Computed values

crystal	method	remark	result
single Cu adatom on a pseudomorphic monolayer Cu film on Rh(111)	RPBE	not checked against measurements; the added element's arrangement is assumed	minimum activation energy for surface diffusion by hopping 0.076 eV
Ag adatom on Ta(110)	DFT (PBEsol)	the same calculation in r2SCAN+rVV10 missed its lab check on barriers	minimum activation energy for surface diffusion by hopping 0.297 eV
a single Ni adatom on Cu(100)	r2SCAN+rVV10	this method missed its lab check on barriers	minimum activation energy for surface diffusion by hopping 0.678 eV; exchange diffusion barrier with a surface atom 0.823 eV
Al adatom on Pd(111)	RPBE	the same calculation in r2SCAN+rVV10 missed its lab check on barriers; the slab's magnetism may be an artefact	minimum activation energy for surface diffusion by hopping 0.154 eV
single molybdenum adatom on the (0001) surface of ruthenium with quarter-monolayer chlorine coverage	DFT (PBEsol)	not checked against measurements; it has partly or wholly broken a bond of the surface; probably depends on the cell's size; the added element's arrangement is assumed	minimum activation energy for surface diffusion by hopping 1.049 eV
individual Ru atom on an uncovered GaN(10-10) substrate	DFT (PBEsol)	the same calculation in r2SCAN+rVV10 missed its lab check on barriers	minimum activation energy for surface diffusion by hopping 0.425 eV; hopping diffusion barrier along the second easiest direction 1.406 eV
a single F adatom on bare TiN(100)	r2SCAN+rVV10	this method missed its lab check on barriers; the program warned about an electronic state	minimum activation energy for surface diffusion by hopping 0.895 eV
a single Mn adatom on Ir(111)	r2SCAN+rVV10	this method missed its lab check on barriers	minimum activation energy for surface diffusion by hopping 0.180 eV